DFT results

r²SCAN predicts that Y2Si2O7 (space group P21/m) (at 600 K) has a lattice thermal conductivity (kL) of 3.8 W/(m K), a lattice thermal conductivity κ_pure of isotopically pure material of 3.8 W/(m K), a lattice thermal conductivity κL for 100 nm grains of 3.0 W/(m K), a lattice thermal diffusivity (D_lat) of 1.3 mm²/s, a heat capacity at constant volume (Cv) of 2.85 MJ/(m³ K) and a heat-capacity-weighted anharmonic phonon linewidth as a percentage of frequency of 3.2.
r²SCAN predicts that Cu2MgO4 (space group I41/a, tetragonal) (at T = 600 K) has a lattice thermal conductivity along the a axis of 3.1 W/(m K), a κ_lat (b axis) of 3.1 W/(m K) and a κ_lat (c axis) of 3.1 W/(m K).
r²SCAN predicts that Y2Cu(SO4)2(TeO3)2 (space group P-1, triclinic) (at T = 300 K) has a lattice thermal conductivity (kL) of 2.4 W/(m K), a lattice thermal conductivity κ_pure of isotopically pure material of 2.4 W/(m K), a lattice thermal conductivity κL for 100 nm grains of 1.9 W/(m K), a lattice thermal diffusivity (D_lat) of 1.1 mm²/s, a heat capacity at constant volume (Cv) of 2.20 MJ/(m³ K) and a heat-capacity-weighted anharmonic phonon linewidth as a percentage of frequency of 2.4.
r²SCAN predicts that MoFeGe (space group F-43m, cubic) (at T = 300 K) has a lattice thermal conductivity (kL) of 34 W/(m K), a lattice thermal conductivity κ_pure of isotopically pure material of 39 W/(m K), a lattice thermal conductivity κL for 100 nm grains of 20 W/(m K), a lattice thermal diffusivity (D_lat) of 13 mm²/s, a heat capacity at constant volume (Cv) of 2.57 MJ/(m³ K) and a heat-capacity-weighted anharmonic phonon linewidth as a percentage of frequency of 0.45.
r²SCAN gives ZrCuSiAs-type LaZnAsO (at T = 300 K) a lattice thermal conductivity along the a axis of 7.6 W/(m K), a κ_lat (b axis) of 7.6 W/(m K) and a κ_lat (c axis) of 3.2 W/(m K).
r²SCAN predicts that Ba3CaRu2O9 (space group P-3m1, trigonal) (at T = 600 K) has a lattice thermal conductivity along the a axis of 2.3 W/(m K), a κ_lat (b axis) of 2.3 W/(m K) and a κ_lat (c axis) of 2.0 W/(m K).
r²SCAN predicts that Ag2MnInS4 (space group I-4, tetragonal) (at T = 300 K) (remark: metallic, and in good metals electrons carry most of the heat; the lattice part leaves out scattering by electrons, so may be too high) has a lattice thermal conductivity along the a axis of 1.7 W/(m K), a κ_lat (b axis) of 1.7 W/(m K) and a κ_lat (c axis) of 1.7 W/(m K).
r²SCAN gives CdZnSeS (space group P3m1, trigonal) (at T = 300 K) a lattice thermal conductivity (kL) of 10 W/(m K), a lattice thermal conductivity κ_pure of isotopically pure material of 11 W/(m K), a lattice thermal conductivity κL for 100 nm grains of 5.0 W/(m K), a lattice thermal diffusivity (D_lat) of 6.4 mm²/s, a heat capacity at constant volume (Cv) of 1.62 MJ/(m³ K) and a heat-capacity-weighted anharmonic phonon linewidth as a percentage of frequency of 1.1.
r²SCAN gives Ba2SiN2 (space group Cmce, orthorhombic) (at T = 300 K) (remark: metallic, and in good metals electrons carry most of the heat; the lattice part leaves out scattering by electrons, so may be too high) a lattice thermal conductivity along the a axis of 2.1 W/(m K), a κ_lat (b axis) of 1.8 W/(m K) and a κ_lat (c axis) of 1.4 W/(m K).
r²SCAN predicts that CdAl4As4S (space group R3m, rhombohedral) (at T = 300 K) has a lattice thermal conductivity along the a axis of 25 W/(m K), a κ_lat (b axis) of 25 W/(m K) and a κ_lat (c axis) of 8.6 W/(m K).
r²SCAN predicts that ZnMnScS4 (space group Imma, orthorhombic) (at T = 600 K) (remark: metallic, and in good metals electrons carry most of the heat; the lattice part leaves out scattering by electrons, so may be too high) has a lattice thermal conductivity (kL) of 2.7 W/(m K), a lattice thermal conductivity κ_pure of isotopically pure material of 2.7 W/(m K), a lattice thermal conductivity κL for 100 nm grains of 1.9 W/(m K), a lattice thermal diffusivity (D_lat) of 1.3 mm²/s, a heat capacity at constant volume (Cv) of 2.07 MJ/(m³ K) and a heat-capacity-weighted anharmonic phonon linewidth as a percentage of frequency of 5.9.
r²SCAN gives lithium hexafluoroaurate (LiAuF6) (space group R-3, rhombohedral) (at T = 300 K) a lattice thermal conductivity (kL) of 1.7 W/(m K), a lattice thermal conductivity κ_pure of isotopically pure material of 1.7 W/(m K), a lattice thermal conductivity κL for 100 nm grains of 1.5 W/(m K), a lattice thermal diffusivity (D_lat) of 0.63 mm²/s, a heat capacity at constant volume (Cv) of 2.77 MJ/(m³ K) and a heat-capacity-weighted anharmonic phonon linewidth as a percentage of frequency of 6.1.
r²SCAN predicts that B-type scandia (at T = 600 K) has a lattice thermal conductivity along the a axis of 3.1 W/(m K), a κ_lat (b axis) of 4.2 W/(m K) and a κ_lat (c axis) of 3.1 W/(m K).
r²SCAN gives Nb2Pd3Se8 (space group Pbam, orthorhombic) (at T = 300 K) a lattice thermal conductivity (kL) of 8.4 W/(m K), a lattice thermal conductivity κ_pure of isotopically pure material of 8.7 W/(m K), a lattice thermal conductivity κL for 100 nm grains of 4.6 W/(m K), a lattice thermal diffusivity (D_lat) of 5.1 mm²/s, a heat capacity at constant volume (Cv) of 1.66 MJ/(m³ K) and a heat-capacity-weighted anharmonic phonon linewidth as a percentage of frequency of 0.69.
r2SCAN+U predicts that Na4FePtO6 (space group C2) (at 600 K) has a lattice thermal conductivity (kL) of 2.6 W/(m K), a lattice thermal conductivity κ_pure of isotopically pure material of 2.6 W/(m K), a lattice thermal conductivity κL for 100 nm grains of 2.2 W/(m K), a lattice thermal diffusivity (D_lat) of 0.74 mm²/s, a heat capacity at constant volume (Cv) of 3.54 MJ/(m³ K) and a heat-capacity-weighted anharmonic phonon linewidth as a percentage of frequency of 4.8.
r²SCAN gives YAlTeO6 (space group P-31c) (at 600 K) a lattice thermal conductivity along the a axis of 6.0 W/(m K), a κ_lat (b axis) of 6.0 W/(m K) and a κ_lat (c axis) of 4.7 W/(m K).